Calculated properties

Formula  Symmetry  Method  V/N [Å^3/atom]
CuLuO3  Pbcm, no. 57  r²SCAN  11.6